{"compound": "AgIn(SeO₄)₂", "space_group": "#12", "method": "r²SCAN", "r2SCAN high-frequency relative permittivity": 3.21}
{"compound": "FeCo4Ga", "space_group": "C2/m", "system": "interstitial B", "method": "r²SCAN", "B binding energy (one added atom) [eV]": -1.51, "ΔV_rel(B_i) [Å³]": 10.1, "change in total magnetization of the cell upon insertion of one B atom [Bohr magnetons]": -1.3}
{"compound": "PrSeF", "space_group": "#129", "method": "r2SCAN+rVV10", "V/N [Å³/atom]": 19.7}
{"compound": "CuCd8Sb15", "space_group": "P1", "system": "(11-1) surface", "method": "r2SCAN+rVV10", "remark": "may be polar", "γ_surf [J/m^2]": 0.45}
{"compound": "Hg₂Ge₂Sb₃P", "space_group": "#5", "method": "HSE06", "calculated band gap [eV]": 0.00}
{"compound": "AgAu₃₁S₁₆", "space_group": "#166", "system": "(011̄5) facet", "method": "r²SCAN", "remark": "perhaps lowered by a distortion", "γ_surf [J/m^2]": 0.48}
{"compound": "Mn₅Co₆Al", "space_group": "#65", "system": "(001) facet", "method": "r²SCAN", "γ_surf [J/m^2]": 2.30}
{"compound": "Li₂Rh₂C", "space_group": "#123", "system": "face: (1 1 3)", "method": "r²SCAN", "proportion of the equilibrium crystal habit covered by {113} faces [%]": 11.9}
{"compound": "Hf₂AlSi₂", "space_group": "#127", "method": "r²SCAN", "average energy of a set of vacancies [eV]": 0.99}
{"compound": "FePt₅", "space_group": "#65", "system": "(010) facet", "method": "r²SCAN", "workfunction [eV]": 5.36}
{"compound": "SrAuGa₆", "space_group": "#123", "method": "r²SCAN", "formation enthalpy [eV atom⁻¹]": -0.39}
{"compound": "TiZn", "space_group": "#227", "method": "r²SCAN", "shear elastic modulus [GPa]": 43, "Young's modulus E [GPa]": 114}